compound, case, functional, remark, energy as two hydroxyls less that as the whole molecule [eV]
one added water molecule (whole or as two hydroxyls) in amorphous InGaZnO4 (cooled at 270 K/ps), "at a site beside a void where it rests at charge 0 as two hydroxyls, with O bonded to Zn at 2.00 Å, Zn at 2.06 Å, Ga at 2.11 Å, and O bonded to Zn at 2.06 Å, In at 2.11 Å", HISS, "a learned potential made the glass; not checked against measurements, and a related check on crystals missed; one site in one model", -0.21